Sn substituting for Al at the Σ5 (310)[001] symmetric tilt grain boundary in θ-CuAl2 (1.1 solute atoms per nm²) was studied in r2SCAN + Landauer transport (remark: this method missed its lab check on pure metals' clean boundaries; may include another fault beside the boundary; may not be converged), where its RA_doped − RA_clean equals 0.024 fΩ m², its RA product equals 0.526 fΩ m², its average reflection probability R equals 32.8 % and its ballistic Landauer conductance per unit area equals 0.6229 ×10¹⁵ S/m².

Sc at the Σ5 (001) twist grain boundary in bcc Mo (substituting for Mo, 2.01 solute atoms per nm²) was studied in LAK + Landauer transport (remark: the same calculation in r2SCAN missed its lab check on pure metals' clean boundaries; may not be converged), where its RA_doped − RA_clean equals 0.15 fΩ m², its RA product equals 1.33 fΩ m², its average reflection probability R equals 61.5 % and its ballistic Landauer conductance per unit area equals 0.4606 ×10¹⁵ S/m².

the Mg-doped Σ9 (221)[11̄0] symmetric tilt grain boundary in fcc Rh (substituting for Rh, 4.62 solute atoms per nm²) was studied in r2SCAN + Landauer transport (remark: this method missed its lab check on pure metals' clean boundaries; may not be converged), where its RA_doped − RA_clean equals 0.269 fΩ m², its RA product equals 0.673 fΩ m², its average reflection probability R equals 60.3 % and its ballistic Landauer conductance per unit area equals 0.8961 ×10¹⁵ S/m².

Ta at the Σ7(321)[1̄11] symmetric tilt GB in fcc Cu (substituting for Cu, 4.18 solute atoms per nm²) was studied in LAK + Landauer transport (remark: the same calculation in r2SCAN missed its lab check on pure metals' clean boundaries; may not be converged), where its RA_doped − RA_clean equals 0.527 fΩ m², its RA product equals 0.689 fΩ m², its average reflection probability R equals 44.0 % and its ballistic Landauer conductance per unit area equals 0.6389 ×10¹⁵ S/m².

W substituting for Al at the Σ7 (321)[-111] symmetric tilt grain boundary in CsCl-type NiAl (1.09 solute atoms per nm²) was studied in PBEsol + Landauer transport (remark: the same calculation in r2SCAN missed its lab check on pure metals' clean boundaries; may not be converged), where its RA_doped − RA_clean equals 0.284 fΩ m², its RA product equals 0.994 fΩ m², its average reflection probability R equals 51.0 % and its ballistic Landauer conductance per unit area equals 0.5134 ×10¹⁵ S/m².

Within PBEsol with spin–orbit coupling + Landauer transport, the bcc W Σ3 (111)[11̄0] symmetric tilt GB with Mo at the boundary (substituting for W, 1.44 solute atoms per nm²) (remark: the same calculation in r2SCAN missed its lab check on pure metals' clean boundaries; may not be converged) is found to have a RA_doped − RA_clean of 0.020 fΩ m², a RA product of 1.46 fΩ m², an average reflection probability R of 53.6 % and a ballistic Landauer conductance per unit area of 0.3671 ×10¹⁵ S/m².

Ti substituting for Ru at the Σ5 (210)[001] symmetric tilt grain boundary in CsCl-type RuAl (0.84 solute atoms per nm²) was studied in r2SCAN + Landauer transport (remark: this method missed its lab check on pure metals' clean boundaries; may not be converged), where its RA_doped − RA_clean equals 0.35 fΩ m², its RA product equals 2.15 fΩ m², its average reflection probability R equals 74.2 % and its ballistic Landauer conductance per unit area equals 0.3446 ×10¹⁵ S/m².